{"formula": "Co4GaAl3", "sg": "Pmmm", "xc": "LDA+SOC", "electronic density of states near the Fermi level (within about 0.4 eV) [states/eV per atom]": 0.538}
{"formula": "monoclinic CoO₄Rh", "sg": "#10", "xc": "vdW-DF2", "electronic density of states near the Fermi level (within about 0.4 eV) [states/eV per atom]": 0.948, "spin polarisation near the Fermi level [%]": -18.75, "largest local magnetic moment (spin contribution) [Bohr magnetons]": 0.388}
{"formula": "orthorhombic CuPS", "sg": "#62", "xc": "r²SCAN", "electronic density of states near the Fermi level (within about 0.4 eV) [states/eV per atom]": 0.080}
{"formula": "tetragonal Gd₃OTi", "sg": "#115", "xc": "r²SCAN", "electronic density of states near the Fermi level (within about 0.4 eV) [states/eV per atom]": 0.929, "spin polarisation near the Fermi level [%]": 4.83, "largest local magnetic moment (spin contribution) [Bohr magnetons]": 7.147}
{"formula": "tetragonal C₄N₂Nb₃Ti₃", "sg": "#99", "xc": "LDA", "electronic density of states near the Fermi level (within about 0.4 eV) [states/eV per atom]": 0.387}
{"formula": "orthorhombic B₂C₂Cd", "sg": "#58", "xc": "SOGGA", "electronic density of states near the Fermi level (within about 0.4 eV) [states/eV per atom]": 0.114, "highest Gamma-point phonon wavenumber of the calculated cell [cm-1]": 1101}
{"formula": "trigonal C₆Nb₃Ta₂Ti", "sg": "#156", "xc": "SCAN", "electronic density of states near the Fermi level (within about 0.4 eV) [states/eV per atom]": 0.323}
{"formula": "monoclinic As₃Ba₂Mn₂Ni₂Sb", "sg": "#5", "xc": "vdW-DF-cx", "electronic density of states near the Fermi level (within about 0.4 eV) [states/eV per atom]": 0.712, "spin polarisation near the Fermi level [%]": 19.73, "largest local magnetic moment (spin contribution) [Bohr magnetons]": 2.958}